Calculated properties

We ran SevenNet-l3i5 (machine-learned potential) on CsBH₂F₂ [P4̄m2] (Pmm2 atomic arrangement with 67% mixed pairs) and found that its aggregate shear-wave velocity VS is 1.268 km s⁻¹ and its Debye temperature from elastic constants is 156.4 K. When GaTaO4 [P1] is calculated with SevenNet-l3i5 (machine-learned potential), the aggregate shear-wave velocity VS is 2.901 km s⁻¹ and the Debye temperature from elastic constants is 433.6 K. When AlCd₂ [Immm] is calculated with WC, the aggregate shear-wave velocity VS is 1.526 km s⁻¹ and the Debye temperature from elastic constants is 190.8 K. We ran r2SCAN on CrMnIrNi [Pmmm] (remark: not the ground state; doubtful) and found that its aggregate shear-wave velocity VS is 3.620 km s⁻¹ and its Debye temperature from elastic constants is 529.3 K. We ran PBEsol on Cu₃AgPd₂ [Fddd] and found that its aggregate shear-wave velocity VS is 1.964 km s⁻¹ and its Debye temperature from elastic constants is 278.5 K. We ran PET-OMat-S (machine-learned potential) on AgCu2PTe4 [Aem2] and found that its aggregate shear-wave velocity VS is 1.542 km s⁻¹ and its Debye temperature from elastic constants is 171.2 K. We ran r2SCAN on Ni9ZnSb2 [P4/mmm] and found that its aggregate shear-wave velocity VS is 2.982 km s⁻¹ and its Debye temperature from elastic constants is 432.8 K. We ran PET-OMAD-S (machine-learned potential) on ZrHfB [P2₁/m] (P21/m atomic arrangement with 64% mixed pairs) and found that its aggregate shear-wave velocity VS is 2.347 km s⁻¹ and its Debye temperature from elastic constants is 308.9 K. When Cu₃PSSe₃ [Cm] is calculated with r2SCAN, the aggregate shear-wave velocity VS is 2.464 km s⁻¹ and the Debye temperature from elastic constants is 304.7 K. We ran r2SCAN on FeMoSrP₂ [I4̄m2] and found that its aggregate shear-wave velocity VS is 2.643 km s⁻¹ and its Debye temperature from elastic constants is 331.6 K. We ran PET-OMat-S (machine-learned potential) on Cd2SnGeAs4 [Aem2] and found that its aggregate shear-wave velocity VS is 2.041 km s⁻¹ and its Debye temperature from elastic constants is 222.8 K. When ordered Ba₀.₂₅Ca₀.₇₅Se [I4/mmm] is calculated with PET-OMAD-S (machine-learned potential), the aggregate shear-wave velocity VS is 2.578 km s⁻¹ and the Debye temperature from elastic constants is 279.9 K. We ran r2SCAN on Mn₅WZr₄ [P4/mmm] (keeping the Ti₄WMn₅ lattice) and found that its aggregate shear-wave velocity VS is 3.109 km s⁻¹ and its Debye temperature from elastic constants is 438.1 K. When Mg₄SeSTe₂ [P1] is calculated with PET-MAD-S 1.6 (machine-learned potential), the aggregate shear-wave velocity VS is 2.200 km s⁻¹ and the Debye temperature from elastic constants is 239.8 K. When In₂CuPt₂MnTi₂ [P4̄m2] is calculated with PBEsol, the aggregate shear-wave velocity VS is 1.652 km s⁻¹ and the Debye temperature from elastic constants is 222.9 K. We ran SG4 on MgHg4Se2Te3 [I-4m2] and found that its aggregate shear-wave velocity VS is 1.316 km s⁻¹ and its Debye temperature from elastic constants is 139.1 K. We ran r2SCAN on Zn₂BaO₃ [Immm] and found that its aggregate shear-wave velocity VS is 2.908 km s⁻¹ and its Debye temperature from elastic constants is 408.9 K. We ran MACE-MPA-0 (machine-learned potential) on Fe₄As₃PSe₄ [P1̄] (P1̄ atomic arrangement with 50% mixed pairs) and found that its aggregate shear-wave velocity VS is 3.728 km s⁻¹ and its Debye temperature from elastic constants is 492.0 K. We ran PET-OMat-S (machine-learned potential) on NiMnCo₂Fe₆ [I4mm] (I4mm atomic arrangement with 71% mixed pairs) and found that its aggregate shear-wave velocity VS is 2.883 km s⁻¹ and its Debye temperature from elastic constants is 427.3 K. When Cs3KAg2P2 [Pm] is calculated with r2SCAN, the aggregate shear-wave velocity VS is 1.317 km s⁻¹ and the Debye temperature from elastic constants is 136.3 K. We ran PBEsol on Cr4Zn2CAs [P-3m1] and found that its aggregate shear-wave velocity VS is 3.542 km s⁻¹ and its Debye temperature from elastic constants is 514.3 K. When BeHgPbSe4 [Ama2] is calculated with MACE-MPA-0 (machine-learned potential), the aggregate shear-wave velocity VS is 1.215 km s⁻¹ and the Debye temperature from elastic constants is 133.7 K. We ran r2SCAN on Pb3HgSSe3 [Cm] and found that its aggregate shear-wave velocity VS is 1.448 km s⁻¹ and its Debye temperature from elastic constants is 155.4 K. We ran PBEsol on ZrFe2Sb [P63/mmc] (remark: not the ground state) and found that its aggregate shear-wave velocity VS is 2.943 km s⁻¹ and its Debye temperature from elastic constants is 391.6 K.